At the HSE06 on r²SCAN+rVV10 geometries level, anatase TiO2:Ga,Cl (2 Ga replacing Ti, 2 Cl replacing O, 8-formula-unit cell) (most stable configuration found, fully relaxed cell, P21 symmetry) (remark: not checked against measurements; the anatase cell is probably only metastable) shows a theoretical band-gap energy of 3.72 eV.

According to HSE06 on r²SCAN+rVV10 geometries, polar orthorhombic (Pca21) Hf0.5Zr0.5O2 with Mn on 6.25% of the cation sites and compensating vacancies on 3.12% of the O sites (stress-free, one quasi-random Hf15Zr15Mn2O62 cell, uniform polarization reversal with oxygen crossing the cation planes, through Pbcm) has a theoretical band-gap energy (at the transition state) of 3.79 eV.

According to DD-PBE0 on r²SCAN+rVV10 geometries, (Al, Mo) co-doped anatase TiO2 (2 Al_Ti + 1 Mo_Ti in 16 f.u.) (most stable configuration found, cell and ions fully relaxed, P-4m2 symmetry) (remark: not checked against measurements) has a theoretical band-gap energy of 3.52 eV.

According to HSE06 on r²SCAN+rVV10 geometries, the 4H phase of TbScO3 (P31c phase, no external stress) (remark: not checked against measurements; the 4H hexagonal cell's phonons weren't tested; 4f levels left out) has a theoretical band-gap energy of 5.66 eV.

According to rev-vdW-DF2, a van der Waals stack of 4 WSe2 monolayers in AbA/CaC/BcB/CbC registry (site letters run upward through the stack, cations lowercase and anions uppercase) (remark: not checked against measurements) has a theoretical band-gap energy of 1.07 eV.

According to r²SCAN+rVV10, the 180° domain wall on the (11-20) plane in wurtzite AlN (armchair polarity-inversion boundary at +5% biaxial strain across the c axis) (remark: not checked against measurements; small changes of the gap are unreliable) has a theoretical band-gap energy (of a single domain, on the supercell's k-mesh) of 3.86 eV, a theoretical band-gap energy (with the walls, on the supercell's k-mesh) of 3.77 eV, a ΔEv (relative to single domain) of 0.07 eV and a conduction band edge relative to a single domain's of -0.03 eV.

At the HSE06 on r²SCAN+rVV10 geometries level, the polar Pca2₁ phase of Hf0.5Zr0.5O2 with 18.8 cat.% Gd and compensating vacancies on 4.69% of O sites (fully relaxed Hf13Zr13Gd6O61 supercell, one special quasi-random structure) (remark: not checked against measurements; the polar phase is strongly distorted; a more distorted form of the stress-free polar phase is lower; 4f levels left out) shows a theoretical band-gap energy (counting any defect levels) of 5.30 eV.

According to HSE06 on r²SCAN+rVV10 geometries, (Zn, Zr)-codoped GaN in the rocksalt structure (4.17% and 4.17% of cation sites, respectively) (fully relaxed Ga44Zn2Zr2N48 supercell, one special quasi-random structure) (remark: this method missed its lab check) has a theoretical band-gap energy (counting any defect levels) of 1.83 eV.